[HSE06 on r²SCAN geometries] InGaZnO4 (amorphous, low density, 5.24 g/cm³), interstitial H (charge 0; as H on metal; nearest metals Zn at 1.7 Å, Zn at 2.3 Å, Zn at 2.9 Å, Ga at 3.1 Å and In at 3.4 Å) (remark: not checked against measurements; a learned potential made the glass; this form is never the stable one in HSE06): overall ESR hyperfine broadening from In, Ga and H nuclei (standard deviation σ) = 20.1 mT, standard deviation of the full EPR spectrum due to In, Ga and H hyperfine splittings excluding the largest-contributing nucleus = 3.9 mT, participation ratio (PR) of the spin density as a fraction of a roughly 170-atom cell = 0.027